DFT results

1. Ag5Sn (P-62m, hexagonal), +1% biaxial strain parallel to (0001): HSE06 DOS near E_F (about ±0.2 eV) 0.283 states/eV per atom, mean in-plane stress (negative in compression) 1.435 GPa
2. Sr2CaAl (P4mm, tetragonal): r2SCAN+SOC DOS near E_F (about ±0.2 eV) 0.868 states/eV per atom
3. HfPt2Ag (I4/mmm): BEEF-vdW DOS near E_F (about ±0.2 eV) 0.345 states/eV per atom, average band velocity magnitude at E_F 6.001 10⁵ m/s, isotropically averaged Drude plasma energy 4.803 eV, in-plane Drude plasma frequency 4.194 eV, c-axis unscreened plasma energy 5.834 eV, ⟨ρλ⟩ (orientational average) 14.72 10⁻¹⁶ Ω m²
4. CaCu5-type SrPt5: r2SCAN+rVV10+SOC DOS near E_F (about ±0.2 eV) 0.560 states/eV per atom
5. hexagonal MoP, under +1.2% shear between [11-20] and [0001]: HSE06 DOS near E_F (about ±0.2 eV) 0.288 states/eV per atom, average band velocity magnitude at E_F 7.879 10⁵ m/s, energy difference ΔE with respect to the unstrained lattice 1.213 meV per atom, shear component of the stress tensor 2.303 GPa
6. InB3Sb4 (Cm, monoclinic): LDA DOS near E_F (about ±0.2 eV) 0.106 states/eV per atom
7. HfPt (P4/nmm, tetragonal): WC DOS near E_F (about ±0.2 eV) 0.772 states/eV per atom, average band velocity magnitude at E_F 3.940 10⁵ m/s
8. TaNb7 (P4/mmm, tetragonal): HSE06 DOS near E_F (about ±0.2 eV) 1.200 states/eV per atom
9. Ga2Al2N3As (P3m1, trigonal): r2SCAN DOS near E_F (about ±0.2 eV) 0.124 states/eV per atom
10. Y2AuGe (Amm2): HSE06 DOS near E_F (about ±0.2 eV) 0.284 states/eV per atom, average band velocity magnitude at E_F 4.687 10⁵ m/s
11. PtCoNi2Si2 (P4mm, tetragonal): rev-vdW-DF2 DOS near E_F (about ±0.2 eV) 0.587 states/eV per atom
12. Nb3MoRu2 (Cmmm, orthorhombic): HSE06 DOS near E_F (about ±0.2 eV) 0.404 states/eV per atom, modulus of rigidity (Hill average) 115.5 GPa, isotropic Young's modulus in the Voigt–Reuss–Hill (VRH) scheme 301.4 GPa, ν_VRH 0.304, longitudinal wave velocity of the polycrystalline aggregate 6.378 km/s, transverse wave speed c_T in a polycrystalline solid 3.382 km/s
13. Hf2ZrSe2Te4 (P3m1, trigonal), -1.6% [11-20] uniaxial strain: rVV10 DOS near E_F (about ±0.2 eV) 0.250 states/eV per atom, energy difference ΔE with respect to the unstrained lattice 1.581 meV per atom, applied uniaxial stress (σ > 0 for tension) -1.051 GPa
14. ScZrP2 (I4_1/amd, tetragonal): HSE06 DOS near E_F (about ±0.2 eV) 0.305 states/eV per atom
15. SrCaLa2Cu (P4/mmm, tetragonal): optB86b-vdW DOS near E_F (about ±0.2 eV) 1.792 states/eV per atom
16. FeCoNi2 (P4/mmm, tetragonal), +2% biaxial strain parallel to (001): HSE06 DOS near E_F (about ±0.2 eV) 0.328 states/eV per atom, spin polarization near the Fermi level -45.49 %, maximum site-projected spin moment 3.408 μ_B, energy difference ΔE with respect to the unstrained lattice 4.349 meV per atom, mean in-plane stress (negative in compression) 3.066 GPa
17. YScSi2 (Amm2, orthorhombic): HSE06 DOS near E_F (about ±0.2 eV) 0.425 states/eV per atom, average band velocity magnitude at E_F 5.386 10⁵ m/s
18. D019 WCo3, uniaxial ε_[0001] = -3%, ε_⊥ = 0: LDA+SOC DOS near E_F (about ±0.2 eV) 0.981 states/eV per atom, maximum site-projected spin moment 0.067 μ_B, largest absolute orbital contribution to an atom's magnetic moment 0.003 μ_B
19. Cu2Ag2Zn (I4/mmm): LAK DOS near E_F (about ±0.2 eV) 0.271 states/eV per atom
20. Sn2Cd2Se3Te (Pm, monoclinic): PBEsol DOS near E_F (about ±0.2 eV) 0.105 states/eV per atom
21. YCuMnGe2 (I-4m2, tetragonal): HSE06 DOS near E_F (about ±0.2 eV) 0.306 states/eV per atom, spin polarization near the Fermi level -45.51 %, modulus of rigidity (Hill average) 51.86 GPa, isotropic Young's modulus in the Voigt–Reuss–Hill (VRH) scheme 130.1 GPa, elastic constant C11 160.5 GPa, elastic constant C12 41.41 GPa
22. Ti4GaSn (P-6m2, hexagonal), -4.5% biaxial strain parallel to (11-20): mBEEF DOS near E_F (about ±0.2 eV) 0.856 states/eV per atom, energy difference ΔE with respect to the unstrained lattice 71.71 meV per atom, mean in-plane stress (negative in compression) -14.63 GPa
23. Zr2Cu2GeSiSb2 (P-4m2, tetragonal), in the unit cell of Zr2Cu2GeSiAs2: PBEsol DOS near E_F (about ±0.2 eV) 0.214 states/eV per atom
24. Sb2Al2PAs3 (R3m): PBEsol DOS near E_F (about ±0.2 eV) 0.302 states/eV per atom
25. Mg2NbPd3 (P4/mmm, tetragonal), +1% biaxial strain parallel to (100): r2SCAN DOS near E_F (about ±0.2 eV) 0.396 states/eV per atom, energy difference ΔE with respect to the unstrained lattice 2.495 meV per atom, mean in-plane stress (negative in compression) 2.373 GPa
26. MnCo2Zn4 (R-3m, rhombohedral): BLYP DOS near E_F (about ±0.2 eV) 0.554 states/eV per atom, spin polarization near the Fermi level -1.09 %, maximum site-projected spin moment 3.033 μ_B
27. VWS2Te2 (P3m1): r2SCAN DOS near E_F (about ±0.2 eV) 0.159 states/eV per atom, spin polarization near the Fermi level 28.83 %, maximum site-projected spin moment 1.030 μ_B
28. Ti2Ni2Si (Immm, orthorhombic): vdW-DF2 DOS near E_F (about ±0.2 eV) 1.021 states/eV per atom
29. Ga4PAsSb2 (R3m, rhombohedral): r2SCAN+rVV10 DOS near E_F (about ±0.2 eV) 0.020 states/eV per atom
30. TaPt2Cu (I4/mmm, tetragonal): TM DOS near E_F (about ±0.2 eV) 0.366 states/eV per atom, average band velocity magnitude at E_F 3.247 10⁵ m/s
31. La3Sb2S (P-3m1, trigonal): LDA DOS near E_F (about ±0.2 eV) 0.359 states/eV per atom
32. LaAuAs (P6_3/mmc, hexagonal): TM DOS near E_F (about ±0.2 eV) 0.867 states/eV per atom